First-principles data

rhombohedral Bi1 Se2 Tl1 (R-3m, #166), under 1.5 GPa pressure by DFT-r2SCAN -> lattice constant a 4.236 Å, lattice constant c 22.49 Å, density 8.141 g/cm³, mean distance to the nearest neighbour 3.018 Å, shortest distance from Se to its first shell of neighbours 2.950 Å, longest distance from Se to its first shell of neighbours 3.224 Å; vs experiment: Bi1 Se2 Tl1 (R-3m) at ambient pressure: a = 4.25, c = 22.3 Å (x-ray diffraction)